## 8-formula-unit SrTiO₃ perovskite supercell with 4 Ba substituted for Sr, one quasi-random cell, (111) film at 0% biaxial strain, space group Cc
r2SCAN+rVV10 results
remark: not checked against measurements; for one orientation of the dopants
maximum atomic displacement of O relative to its ideal position: 0.06 Å